Simulation summary

According to r2SCAN, Rb$_2$Al$_2$BiAsH$_2$ [Pc, monoclinic] (2/2 SL) has an electron effective mass of 0.14 m_0.
At the vdW-DF3-opt1 level, AgPtB [P$\bar{3}$m1, trigonal] (4/4 SL) shows a mean density of states in a window of roughly ±0.4 eV centred on E$_F$ of 0.391 states/eV per atom.
According to r2SCAN, FeCo$_4$Pt [Amm2, orthorhombic] has a calculated electronic band gap of 0.0 eV.
According to PBEsol, ordered PbSe$_{0.5}$S$_{0.5}$ [P4/mmm, tetragonal] (1/1 SL) has a polycrystalline shear modulus in the Voigt-Reuss-Hill approximation of 31.44 GPa, a Young's modulus (Voigt–Reuss–Hill average) of 79.59 GPa, an isotropic Poisson ratio (VRH) of 0.266, a polycrystalline longitudinal sound velocity of 3.498 km s⁻¹, a transverse wave speed c$_T$ in a polycrystalline solid of 1.976 km s⁻¹ and an elastic Debye temperature θ$_D$ of 217.9 K.